DFT results

| Formula | System | Method | Remark | Calculated mean energy of the majority-spin Pb s level in the gap (above the valence band edge) [eV] | Calculated bottom of the majority-spin Pb s level in the gap (above the valence band edge) [eV] | Calculated top of the majority-spin Pb s level in the gap (above the valence band edge) [eV] | Filling of the majority-spin Pb s level in the gap [%] | Share on Pb of the majority-spin Pb s level in the gap [%] |
|---|---|---|---|---|---|---|---|---|
| Pb-doped InGaZnO4 (R3m, 6.25% of In sites, 7.7×10²⁰ cm⁻³) | periodically doped crystal, Ga and Zn segregated by layer, neutral dopants, cell held at the pristine r2SCAN size and shape, no spin-orbit interaction | TASK on r2SCAN geometries | not checked against measurements | 1.54 | 1.41 | 1.56 | 100 | 36 |
| R3m InGaZnO4 with 25% of the In atoms replaced by Pb (3.1×10²¹ cm⁻³) | periodically doped crystal, Ga and Zn segregated by layer, neutral dopants, cell held at the pristine r2SCAN size and shape, no spin-orbit interaction | HSE06 on r2SCAN geometries | not checked against measurements; its carriers are neither clearly free nor bound | 2.19 | 2.17 | 2.21 | 100 | 39 |